{"formula": "SrZn11", "sg": "I41/amd, tetragonal", "case": "neutral Sr monovacancy, Sr-rich", "xc": "DFT-r2SCAN", "defect formation energy [eV]": 3.07}